DFT results

An O atom (bonded to 3 In; 3.88 Å from the defect) at an O vacancy holding one H (charge +1; as H on metal; the missing O was bonded to 4 In; nearest metals In at 2.1 Å, In at 2.1 Å, In at 2.4 Å, In at 2.5 Å and Ga at 3.4 Å) in amorphous indium-gallium oxide (2:1 In:Ga) was studied in DFT (r2SCAN) (remark: not checked against measurements; a learned potential made the glass; without the cell's charged background, about 0.2 eV higher per unit of positive charge; with the core hole its sign may differ), where its initial-state ΔBE(O 1s) vs. the O mean in the defect-free film equals -0.21 eV and its O 1s binding energy shift without final-state effects, relative to the same atom in the absence of the defect equals 0.20 eV.
Nb on Ta's site in Ta2C (P-3m1) was studied in DFT (r2SCAN) (remark: not checked against measurements), where its heat of solution of niobium (references: bulk Nb and bulk Ta) equals 0.16 eV.
Within hybrid DFT (HSE06), Bi on In's site in InAlP2 (P-4m2) (remark: a further charge may be stable) is found to have a max. stable charge state q of 2 e and a lowest charge state that is stable of 0.00 e.
Within harmonic transition-state theory on optB88-vdW//rev-vdW-DF2, the reaction Ru(acac)3* → Ru(acac)2* + acac* on Ru(0001) precovered with 5.7 CO per nm² (1.59 nm² cell, acac: acetylacetonate) (remark: the same calculation in rev-vdW-DF2 missed its lab check on clean surfaces' barriers; the path may rise further; only an estimate, as no saddle converged; may be too fast, as any rise to the separated fragments isn't counted) is found to have a log10 of the rate constant of the forward reaction in s⁻¹ at 200 °C of 1.9, a log10 of the rate constant of the forward reaction in s⁻¹ at 300 °C of 3.7 and a log10 of the rate constant of the forward reaction in s⁻¹ at 400 °C of 5.0.
tetragonal SnO₂ (P42/mnm) with 4.17% of the Sn atoms replaced by Mn (1.1×10²¹ cm⁻³) (periodic neutral impurities, r2SCAN lattice of the undoped host, spin-orbit coupling neglected) was studied in TASK on r²SCAN geometries (remark: not checked against measurements), where its calculated mean in-gap impurity-band position ⟨EIB⟩ − E_VBM (majority spin) equals 1.93 eV, its calculated lowest energy of the dopant-induced majority-spin band in the gap, referenced to the top of the valence band equals 1.88 eV, its calculated energy from the top of the valence band to the top of the majority-spin impurity band within the bandgap equals 1.98 eV, its occupation of the spin-up (majority) impurity band in the bandgap equals 0.0 %, its in-gap IB weight on Mn (majority spin, ↑) equals 54 % and its weight of the majority-spin in-gap impurity band on the neighbors of Mn equals 33 %.
V_O in amorphous In-Sb-O (In:Sb = 5:1 at. ratio) (mean value over the sites) was studied in HISS (remark: a learned potential made the glass; not checked against measurements), where its minimum activation energy for a single vacancy jump, charge state +2 equals 0.62 eV.
Within PBEsol on rescaled r²SCAN geometries, a free-standing 0.76 nm thick (111) film of CoSi (P213) (12 atomic layers, unlike faces with the top one Co-terminated and cut 0.71 Å above the next Si layer, with 3 Cl atoms/nm² adsorbed in an ordered layer on the top face) (remark: not checked against measurements) is found to have an E_ads per Cl atom (vs. ½ Cl₂, negative = exothermic, ZPE excluded) of -1.77 eV.
Within rev-vdW-DF2//r²SCAN+rVV10, a neutral Te atom on Ge's site in H-covered Ge(001)-2×1 (1.28 nm² cell) (remark: r2SCAN+rVV10 missed its lab check) is found to have a second-layer (first subsurface layer) segregation energy, referenced to the ninth layer, negative if favourable of -0.40 eV, a ΔE(9→3) between dimer rows, negative when favorable of -0.18 eV, an energy change on moving the atom from the ninth to the fourth layer, between dimer rows of -0.18 eV, a segregation energy from layer 9 to layer 4 (beneath a dimer row), negative if favorable of 0.07 eV, a segregation energy to the 6th atomic layer from the 9th (negative = energetically favored) of -0.02 eV and an energy of segregation from the ninth to the first atomic layer, with the H of that site evolved as ½ H₂ gas, negative when favourable of -1.65 eV.
Within DD-PBE0 on r²SCAN+rVV10 geometries, perovskite NaTaO3 ((110) film at 0% biaxial strain, space group P-1) (remark: not checked against measurements) is found to have a calculated band gap of 4.49 eV.
Within HISS, B on Si's site with added H near the interface of SiO2 on Si(001) (model 2) (0.6 Å into the amorphous SiO2 from interface 1) (remark: one site in one model; shallow levels aren't counted) is found to have a q for all EF within the Si band gap of 0.00 e.
Within DFT (PBEsol), Co (P63/mmc) (in shear on (11-22) along [-1-123], other stresses relaxed) is found to have a strain normal to the shear plane at 14.9% shear strain of 3.7 %, a strain normal to the shear plane at 15.8% shear strain of 4.1 % and a strain normal to the shear plane at 17.5% shear strain of 5.1 %.
The Zn_Si defect in 4H-SiC (polytype 4H, h site of the Si sublattice, defect charge -1, spin moment 1 μB) was studied in PBEsol (partly with r²SCAN force constants) + T-matrix (remark: not checked against measurements; the defect's scattering is probably a little low; a charged defect's resonance can depend on the cell's size; leaves out scattering by the defect's spin or reorientation; rough, as its electronic state depends on the k-points; sensitive to a small gap between the defect's levels), where its f_res,min from the phonon scattering phase shifts, sharp or broad resonance equals 4.8 THz.